Simulation summary

| compound | space group | system | expt. | method | result |
|---|---|---|---|---|---|
| Mn5P2Te2 | P-3m1 | - | - | HSE | volume 21 Å³/atom |
| BaAgP | P-6m2 | - | - | GGA-PBEsol | density 6.09 g/cm³ |
| Cr6GaGe | Pm-3 | - | - | r²SCAN | density 7.20 g/cm³; cohesive energy 3.43 eV/atom; states at Fermi level 0.48 per eV per atom |
| rocksalt InN | - | - | InN (wurtzite, P63mc): density 6.88 g/cm³ (300 K) | r²SCAN | density 8.48 g/cm³; energy above competing phases 171 meV/atom |
| YFe4Ge2 | Pnnm | - | - | GGA-PBE | volume 15 Å³/atom |
| EuSb2TeO8 | C2 | - | - | r²SCAN | bulk modulus 101 GPa |
| La7Pt8Bi3 | P6/mmm | - | - | GGA-PBE | density 11.50 g/cm³; energy above competing phases 16 meV/atom; cohesive energy 5.60 eV/atom; states at Fermi level 0.59 per eV per atom |
| NaAcS2 | R-3m | - | - | HSE | calculated band gap 3.7 eV |
| YbMg2B6 | P6/mmm | - | - | r²SCAN | energy of formation -0.3 eV/atom |
| Be2GeSiN4 | I-42m | - | - | r2SCANh | net moment 0.0 μB/atom |
| K2SrP4O12 | I-4 | - | - | r²SCAN | electronic permittivity by r2SCAN 2.35 |
| SnO | P2_13 | start: r²SCAN | SnO (P4/nmm): smallest direct gap 2.5 eV | G0W0 from r2SCAN | least direct gap by G0W0 from r2SCAN 3.23 eV; excess of the least direct gap over the band gap by G0W0 from r2SCAN 0.05 eV |